DFT results

According to r²SCAN, Pa2IrS6 (space group P21/c) has a D(E_F) with spin-orbit interaction of 0.67 per eV per atom. At the r²SCAN+rVV10 level, K4Pa3PuTe8 (space group R-3m, #166) shows a D(E_F) with spin-orbit interaction of 0.52 per eV per atom. At the r²SCAN level, YIr2P (space group I41/amd) shows a D(E_F) with spin-orbit interaction of 0.40 per eV per atom and a binding energy per atom relative to free atoms (SOC included) of 6.14 eV/atom. At the r²SCAN level, Hf6MoPd (space group I4/mmm, #139) shows a D(E_F) with spin-orbit interaction of 1.13 per eV per atom.